Simulation summary

Crystal	Space group	Functional	Remark	Result
Fe₄O₃S₃	#155	DFT-PBEsol	not the ground state	theoretical band gap 0.00 eV
CdZnGe2O6	R3	MACE-MPA-0 (machine-learned potential)	-	shear modulus (Hill average) 42.82 GPa; Young's modulus (Hill average) 111.9 GPa; elastic constant C11 277.6 GPa; elastic constant C12 116.0 GPa; elastic constant C13 28.55 GPa; elastic constant C33 105.7 GPa